Simulation summary

crystal; space group; functional; result
cobalt platinum selenide CoPt3Se6; R-3; PET-OMat-S (machine-learned potential); atomic volume 20.8 Å³ per atom
Ir3RhAl12 intermetallic; Imm2; r²SCAN; mean bond length at the Rh site for 11-fold coordination 2.656 Å